{"compound": "C14 Laves phase TmTc2", "method": "DFT (r2SCAN)", "remark": "4f moments left out", "magnetic moment per atom [μB/atom]": 0.00}